Computed values

In6WO12 (indium tungsten oxide) (#148); HSE06 hybrid DFT; computed electronic band gap 3.69 eV
MnGa2Al6 intermetallic (#189), under uniaxial strain of +1% in the [0001] direction; BLYP; density of states within about 0.2 eV of the Fermi energy 0.334 states/eV per atom
CuCN (#183), +2.4% equibiaxial strain in (11-20), other strain components zero; DFT (PBEsol) (remark: doubtful); electron band mass 0.33 m0
Ti (#223); r2SCAN meta-GGA; total magnetic moment per atom 0.90 μ_B/atom